First-principles data

pristine Ru(0001), inhibitor layer of benzenethiol (bound by PhSH → C6H5S* + ½ H2), simulation cell cross-section 1.57 nm² / rev-vdW-DF2//r2SCAN+rVV10 (remark: r2SCAN+rVV10 missed its lab check on layers' densities and losses) / maximum coverage before sites run out or added molecules gain over 2.0 eV less than the first: 1.9 molecules per nm²